Calculated properties

DFT (r2SCAN) gives In4Ni2MgCa (Amm2) a mean Bader atomic volume of calcium of 13.9 Å^3, a mean Bader atomic volume of magnesium of 7.8 Å^3, a mean Bader atomic volume of nickel of 19.5 Å^3 and a mean Bader atomic volume of indium of 25.2 Å^3.
DFT (r2SCAN) predicts that La4In3Sn (I4/mmm) (remark: elastically unstable) has a second-order elastic constant C11 of 76.9 GPa, a second-order elastic constant C12 of 30.6 GPa, a second-order elastic constant C13 of 47.9 GPa, a second-order elastic constant C33 of 56.1 GPa, a second-order elastic constant C44 of 31.3 GPa and a second-order elastic constant C66 of -7.9 GPa.
r2SCAN+rVV10 gives MnP2S6 (R3) a per-atom electron population of the occupied Mn(3d) states of 5.3, an occupied Mn 3d band center relative to the valence band maximum of -3.19 eV, a per-atom electron population of the occupied P(3p) states of 2.9, a per-atom electron population of the occupied S(3p) states of 4.5 and an occupied S 3p band center relative to the valence band maximum of -2.64 eV.
DFT (r2SCAN) predicts that AlNi2Ti2 (P42/mnm) has a shear modulus μ of 65.4 GPa, an elastic modulus of 173 GPa, a Poisson's coefficient ν of 0.32, a crystallographic density Dx of 5.79 g/cm3, a B of 163 GPa and a universal anisotropy index A^U of 0.10.